{"compound": "Ge–Ge bond scission by HF2⁻ in water for the germanium model cluster GeF3–GeH3", "system": "with 3 extra explicit water molecules and 1 M etchant, via an associative route", "method": "r2SCAN-D4/SMD//B3LYP-D4", "remark": "this method missed its lab check; the change with temperature is unreliable; B3LYP-D4 and ωB97M-V disagree, so the saddle may be misplaced; ωB97M-V's barriers for Ge and SiGe are far above those from measured etch rates", "common logarithm of the transition-state theory (TST) rate per bond per second in 1 molar etchant at 80 °C": -4.6}
{"compound": "Ta", "space_group": "Im-3m", "system": "free-standing 0.7 nm thick (110) film, 3 atomic layers, with 6.5 O atoms/nm² adsorbed in an ordered layer on the top face, 300 K, current along [001]", "method": "PBEsol + non-self-consistent spin-orbit coupling on rescaled r2SCAN geometries", "remark": "not checked against measurements", "ballistic conductance divided by width (G_b/W) [G₀/nm]": 9.76, "conductance per unit cross-section in the ballistic limit [×10¹⁵ S/m²]": 1.09, "ballistic conductance per area normalized to the bulk value": 0.583, "electrical conductivity normalized to the bulk value for the same constant relaxation time": 0.401, "G_bal/G_bal,clean along the same crystal direction": 0.598}
{"compound": "AlN", "system": "As on the N site, charge +1, spin 1/2, about C3v symmetry, nucleus: Al with 3 N at 1.85 to 1.86 Å and 1 As at 2.47 Å, 2.47 Å from the atom with the most spin", "method": "HSE06", "remark": "the isotropic part lacks core polarization", "smallest-magnitude principal value of the ²⁷Al hyperfine tensor [MHz]": -15.0, "intermediate-magnitude principal component of A(²⁷Al) [MHz]": -41.4, "principal ²⁷Al hyperfine coupling of largest magnitude [MHz]": -41.4}
{"compound": "gas-phase reaction W(CO)5(PMe3) → W(CO)4(PMe3) + CO", "method": "a collision-limit estimate on r2SCAN-D4//PBE0-D3(BJ)", "remark": "not checked against measurements", "log₁₀ of the upper-bound high-pressure-limit rate coefficient in s⁻¹ at 200 °C": -4.9, "log₁₀ of the upper-bound high-pressure-limit rate coefficient in s⁻¹ at 300 °C": -0.9, "log₁₀ of the upper-bound high-pressure-limit rate coefficient in s⁻¹ at 400 °C": 1.9}
{"compound": "bare W(110) slab", "system": "reaction C5H13O2Si* + H2 → C5H14O2Si + H* at a full inhibitor layer of trimethoxy(propyl)silane (bound by Si(nPr)(OMe)3 → SiC5H13O2* + CH2O* + ½ H2; 2.0 per nm²), cell footprint 1.48 nm²", "method": "r2SCAN+rVV10", "remark": "this method missed its lab check on layers' densities and losses; a higher saddle may lie on the way; the reference surface relaxed to a lower form", "E_TS − E(separated reactants) [eV]": -0.30, "largest barrier from any local minimum along the path [eV]": 0.91}
{"compound": "β-Si3N4(0001) with 6.0 NH2/nm² and 6.0 NH/nm²", "system": "gain peak (mostly the symmetric N-H stretch of hydrogen-bonded NH2 bonded to two Si) in the infrared difference spectrum (after less before, reacting groups only, field normal to the surface, 20 cm-1 line width) of the step N-MoF5* + NH3 → N-MoF4(NH2)* + HF (earlier: MoF6 binds at N-H and loses F as HF; one surface proton had also moved), cell covering 1.5 square nanometres", "method": "r2SCAN+rVV10", "remark": "not checked against measurements; the product may have lower forms", "gain in integrated IR intensity per cell, taken as that of one line of matching height [km/mol]": 99}
{"compound": "(0001) face of ruthenium with atomic oxygen adsorbed in one of every four hcp hollows (2×2 periodicity)", "system": "aniline adsorbed, cell footprint 1.01 nm²", "method": "transition-state theory on r2SCAN+rVV10", "remark": "not checked against measurements", "Arrhenius activation energy E_a,des for desorption of the intact molecule, T = 250 °C [eV]": 1.65, "log10 of the attempt frequency for molecular desorption in s⁻¹ at 250 °C": 17.9, "lg(k_des/s⁻¹), molecular desorption, T = 150 °C": -1.8, "lg(k_des/s⁻¹), molecular desorption, T = 250 °C": 2.0, "lg(k_des/s⁻¹), molecular desorption, T = 350 °C": 4.5, "lg(k_des/s⁻¹), molecular desorption, T = 450 °C": 6.3}
{"compound": "homogeneous gas reaction in which WOCl4 and SiH2I2 swap ligands to yield WOCl3I and SiH2ClI", "method": "r2SCAN-D4//ωB97X-D3(BJ)", "remark": "not checked against measurements", "H(products) − H(reactants) at 298 K [kJ/mol]": -2.6}
{"compound": "Heusler Pd2HfAl", "space_group": "Fm-3m", "method": "r2SCAN + SOC", "remark": "not checked against measurements; the lattice has imaginary phonons at 295 K in one or more functionals", "ρ₀λ product (constant mean free path approximation) [×10⁻¹⁶ Ω m²]": 11.6}
{"compound": "a-Si2N2O", "system": "reaction Si-O + NH3 → Si-NH2 + H-O of one molecule with one Si-O bond, at one 1.61 Å bond picked as typical, with the attacked Si bonded to 3 O and 1 N, and the leaving O to 2 Si at an angle of 122° to the bond, before the molecule comes", "method": "r2SCAN+rVV10", "remark": "a learned potential made the glass", "net Bader charge of the silicon atom under attack [e]": 3.23, "leaving O Bader charge [e]": -1.64}
{"compound": "gaseous LaCl3(AsH3)⁻", "system": "doublet, anion of: (arsine)trichlorolanthanum", "method": "ωB97X-D3(BJ)", "Hirshfeld charge of the lanthanum atom [e]": 0.25, "lowest Hirshfeld partial charge on any Cl atom [e]": -0.43, "Hirshfeld charge of the most positive chlorine atom [e]": -0.41, "Hirshfeld charge on the arsine ligand [e]": 0.00, "Hirshfeld spin on La": 0.80, "integrated spin density on each Cl atom (Hirshfeld partitioning)": 0.01}
{"compound": "one Sn atom on free-standing pristine monolayer 1T-PtSe2", "system": "at its deepest site", "method": "r2SCAN+rVV10", "perpendicular distance from the mid-plane of the sheet [Å]": 0.83, "q_Bader(Sn) [e]": 1.30, "Hirshfeld magnetic moment of Sn [Bohr magnetons]": 0.00, "total magnetization [Bohr magnetons]": 0, "nearest-neighbor Sn–Pt distance [Å]": 2.47, "nearest-neighbor Sn–Se distance [Å]": 2.54}